DFT results

Formula  Theory  Remark  Activation barrier from the separately adsorbed reactants [eV]
step in which adsorbed IrH(CO)3 and adsorbed H react to give adsorbed Ir(CO)3 and adsorbed H2 on Ir(111)  RPBE//rev-vdW-DF2  a lower path, on which other bonds change too, may exist  0.95